| Crystal | Symmetry | Case | Functional | Remark | E_vac − E_VBM [eV] |
|---|---|---|---|---|---|
| black As | - | freestanding sheet, 1 layer | PBEsol+D3(BJ) | - | 4.14 |
| Al2SeS | R3m | sheet, 2 layers | HSE06@PBE | doubtful | 6.35 |
| CuPt-ordered GaAlAs2 | R3m | (11-20) surface, 6.1 Å film | r²SCAN | - | 5.46 |
| BiSb₃Se₂S₄ | - | freestanding sheet | PBE | - | 5.85 |
| CdI2-type HfSe₂ | - | freestanding sheet, 3 layers | r²SCAN+rVV10 | - | 5.81 |
| ordered In₀.₂₅Ga₀.₇₅As₀.₅Sb₀.₅ | P3m1 | (112̄0) surface, 10.7 Å film | r²SCAN | - | 4.90 |
| Si-III | - | (110) surface, 9.4 Å film, hydrogen-capped | RPBE | - | 4.47 |
| lead tin oxide PbSn₃O₄ | P4mm | freestanding sheet, 2 layers | PBE+D3(BJ) | doubtful | 3.75 |